Calculated properties

formula; symmetry; case; functional; result
O24P6Sb3V; R3, No. 146; 121Sb Mössbauer parameters; r²SCAN; mean isomer shift against InSb 10.03 mm/s
CuHfRh2; P4/mmm, No. 123; -; r²SCAN; "shear modulus 89.1 GPa; Young's modulus 234 GPa; Poisson ratio 0.31; density 12.8 g/cm³; hydrostatic bulk modulus 209 GPa; universal anisotropy index 0.53"
AuMg4Pt; R-3m, No. 166; -; r²SCAN; states at the Fermi level 0.33 per eV per atom
B2Mn5Ti2V; P4/mbm, No. 127; -; r²SCAN; formation energy -0.36 eV/atom
CeCl6NaSn; P-31c, No. 163; -; r2SCAN+U shifted to the HSE06 gap; "refractive index at long wavelengths 1.75; electronic permittivity 3.07; refractive index at 589 nm 1.78; birefringence at long wavelengths 0.019; birefringence at 589 nm 0.019; Abbe number 36"
spinel magnesium scandium sulfide; -; -; r²SCAN; "electron density of states mass 0.65 m_e; effective density of conduction states at 300 K 1.3e+19 per cm³; distance to the next conduction band 0.10 eV; hole mass 1.1 m_e; hole density of states mass 2.5 m_e; effective density of valence states at 300 K 9.9e+19 per cm³"
GaNi4Pt2; P1, No. 1; -; r²SCAN; "plasma frequency 3.26 eV; rms Fermi velocity 2.70 ×10⁵ m/s; resistivity times mean free path 17.2 ×10⁻¹⁶ Ω m²; lowest plasma frequency 3.05 eV; highest plasma frequency 3.40 eV; resistivity times mean free path along best axis 15.9 ×10⁻¹⁶ Ω m²"
Al7Au3La; R-3c, No. 167; -; r²SCAN; formation energy -0.56 eV/atom
ZnInMoO4; Imma; -; r2SCAN+U shifted to the HSE06 gap; "theoretical onset above band gap 1.18 eV; onset of direct absorption at 10 per μm 3.92 eV; direct absorption at 589 nm 0.060 per μm; efficiency of an ideal solar cell 0.5 μm thick by direct absorption 6.2 %"
Ir5Ti6V; Cmmm, No. 65; -; r²SCAN; volume 14.7 Å³/atom
Ca2O5Pu; C2/c, No. 15; -; r2SCAN+U; magnetic moment 0.00 μB/atom
Ba5Bi5Sb2; C2/m, No. 12; -; r2SCAN+rVV10; "states at the Fermi level per eV per atom of its element (Ba 5d) 0.17; states at the Fermi level per eV per atom of its element (Bi 6s) 0.017; states at the Fermi level per eV per atom of its element (Bi 6p) 0.30; states at the Fermi level per eV per atom of its element (Sb 5s) 0.041; states at the Fermi level per eV per atom of its element (Sb 5p) 0.33"